DFT results

GFN1-xTB (tight binding) run on In7BAs8 [Pmm2] (remark: without LO-TO splitting) finished: highest phonon wavenumber at q = 0 (without LO–TO splitting) = 652 cm⁻¹
PBE run on tetragonal LaOCl, biaxially strained by +1.5% in the (001) plane finished: lowest zone-center optical phonon frequency (negative if imaginary) = 90.46 cm⁻¹, ε_∞ (isotropic average) = 4.291, directionally averaged long-wavelength refractive index = 2.071, signed birefringence (n_ε − n_ω) = -0.060